Q: What does DFT (r2SCAN) give for rhombohedral CoFe6 in R-3m, No. 166 (in the CoCu6 lattice)?
A: The net magnetic moment is 2.6 μB/atom.

Q: What does LDA (VWN) give for tetragonal Fe2ZnSi in P4/mmm, No. 123?
A: The net magnetic moment is 0.3 μB/atom.